## Hf₅ScSi₄ [P4/m, No. 83], neutral Si monovacancy, 40-site supercell, all Δμ = 0 relative to the elemental phases
hybrid DFT (HSE06) results
remark: doubtful: it includes the strain energy of another functional's geometry
defect formation enthalpy ΔHf: 3.6 eV

## silver iron sulfide [I-42d, No. 122], Pb on the Ag site, 1 of 16 replaced
DFT (r2SCAN) results
ΔE_sub: 0.0 eV

## Ag₂GeS₂Te(100) slab [Imm2, No. 44], 8.3 Å thick layer
hybrid DFT (HSE06) results
theoretical band gap Eg: 2.0 eV

## InHf₂Mg [P4/mmm, No. 123]
MS0 results
theoretical band gap Eg: 0.0 eV

## SnSrS₂(100) slab [P2₁/m, No. 11], 8.4 Å thick layer
DFT (LDA) results
remark: doubtful: it includes the strain energy of another functional's geometry
surface energy γ: 0.7 J m-2

## AgPt₂Sc₄(10-11) slab [R-3m, No. 166], 7.9 Å thick layer
DFT (PBEsol) results
surface energy γ: 1.5 J m-2

## CuInSn [R-3m], (11-20) surface, 4.5 Å film
hybrid DFT (HSE06) results
remark: doubtful
mean density of states in a window of roughly ±0.2 eV centred on EF: 0.338 states/eV per atom

## ordered Mg₀.₅Cd₀.₅GeP₂ [I-4, No. 82], Ag on the Cd site, 1 of 5 replaced
WC results
theoretical largest gap near EF: 1.069 eV
theoretical ε(lowest unoccupied) − ε(highest occupied): 0.000 eV

## Au₃Ni₈ [C2/m, No. 12]
EAM (force field) results
polycrystalline shear modulus in the Voigt-Reuss-Hill approximation: 44.13 GPa
Young's modulus (Voigt–Reuss–Hill average): 120.0 GPa
highest zone-center phonon frequency of the computed cell: 263.9 1/cm
Poisson's ratio (Voigt–Reuss–Hill average): 0.359
polycrystalline longitudinal sound velocity: 3.975 km/s
transverse wave speed cT in a polycrystalline solid: 1.863 km/s

## thallium(I) orthophosphate [P6₃, No. 173]
B3LYP results
theoretical band gap Eg: 4.0 eV

## Pb₂InI₅ [Fmmm, No. 69], Zn on the In site, 1 of 4 replaced
MN15 results
theoretical largest gap near EF: 2.852 eV
theoretical ε(lowest unoccupied) − ε(highest occupied): 2.852 eV
net μ_spin per cell: 1 μ_B
largest atomic spin magnetic moment: 0.379 μ_B

## BiPt₂SbSe₂ [Pm, No. 6]
PET-MAD-S 1.6 (machine-learned potential) results
enthalpy of mixing ΔH_mix from the Pmn21 end members PtSbSe and PtBiSe: 1.344 meV atom⁻¹

## Cu₂Ag(110) slab [I4/mmm, No. 139], 9.6 Å thick layer
BEEF-vdW results
mean density of states in a window of roughly ±0.2 eV centred on EF: 0.248 states/eV per atom

## Zr [Fm-3m], (110) surface, 4.7 Å film
DFT (r2SCAN) results
surface energy γ: 1.7 J m-2
expt.: Zr (α (hcp), P63/mmc): mean surface energy = 1.9 J/m²

## Sn₂VTaSe₈ [P-1, No. 2]
r2SCAN+D3(BJ) results
remark: doubtful: the cell and its end members may not have kept one structure
enthalpy of mixing ΔH_mix from the C2/m end members TaSnSe₄ and VSnSe₄: -23.21 meV atom⁻¹

## Sc2Rh5CuB2 [P4/mbm]
optB88-vdW results
mean density of states in a window of roughly ±0.4 eV centred on EF: 0.493 states/eV per atom

## Fe₃W [Pm-3m, No. 221]
LDA (VWN) results
theoretical band gap Eg: 0.0 eV

## Ti₃NbHfC₅(110) slab [I4mm, No. 107], 8.8 Å thick layer
HSE12s results
theoretical band gap Eg: 0.0 eV

## PdZnF4 [I-4], neutral F interstitial, 24-atom cell
DFT (r2SCAN) results
net μ_spin per cell: 1 μ_B
largest atomic spin magnetic moment: 0.322 μ_B

## Sc5ZrRh6 [Cmmm], (010) surface, 20.2 Å film
DFT (PBEsol) results
surface energy γ: 1.7 J m-2

## SnIn₂ZnSr(100) slab [I4mm, No. 107], 7.1 Å thick layer
r2SCAN+D3(BJ) results
work function Φ: 3.8 eV

## ZrTiTe6 [P-1]
PET-OMat-S (machine-learned potential) results
remark: doubtful: it includes the strain energy of another functional's geometry
ΔEf: -0.6 eV per atom

## InHg₂CsTe₄ [I222, No. 23], neutral Hg self-interstitial, 32-site supercell, all Δμ = 0 relative to the elemental phases
PET-OMat-S (machine-learned potential) results
defect formation enthalpy ΔHf: 0.1 eV

## Ni₂PdCoFe₂, (100) film, slab thickness of about 11 Å, surface indexed in the ordered cell
hybrid DFT (HSE06) results
mean density of states in a window of roughly ±0.2 eV centred on EF: 0.316 states/eV per atom
spin polarisation in the vicinity of the Fermi level: -30.14 %
largest atomic spin magnetic moment: 3.388 μ_B

## Sn3GeSi2 [Cm], Pb substituting for Sn (site 2 of 6), 1 in 18
DFT (r2SCAN) results
lattice parameter a: 14.11 angstrom
b lattice parameter: 4.288 angstrom
cell parameter along the c axis: 12.14 angstrom
average distance from the impurity site to the 4 nearest atoms: 2.688 angstrom
change in average atomic volume: 0.489 %

## Ba2BiSbO6 [C2/m], Ge substituting for Bi, 1 in 4
DFT (PBEsol) results
theoretical largest gap near EF: 1.018 eV
theoretical ε(lowest unoccupied) − ε(highest occupied): 0.000 eV

## Nb₄GeSe₈(001) slab [F-43m, No. 216], 10.4 Å thick layer
hybrid DFT (HSE06) results
theoretical band gap Eg: 0.7 eV

## ordered Mg₀.₅Cd₀.₂₅Zn₀.₂₅O(010) slab [Cm, No. 8], 6.7 Å thick layer
DFT (r2SCAN) results
theoretical band gap Eg: 2.2 eV

## PdRh₅Y₆ [Cmmm, No. 65]
r2SCAN+D3(BJ) results
ΔEf: -0.9 eV per atom

## Cu₅Co₆Ru₃ [P3m1, No. 156], Au on the Ru site (site 2 of 3), 11.1% Au-doped
DFT (PBEsol) results
mean density of states in a window of roughly ±0.4 eV centred on EF: 0.942 states/eV per atom
spin polarisation in the vicinity of the Fermi level: -23.35 %
largest atomic spin magnetic moment: 1.638 μ_B

## Ac₂SrS₂H₄(100) slab [I4/mmm, No. 139], 4.2 Å thick layer
HSEsol results
theoretical band gap Eg: 3.0 eV

## GaAu₂Mg₃Ca₂(010) slab [Cm, No. 8], 10.9 Å thick layer
SOGGA results
work function Φ: 3.3 eV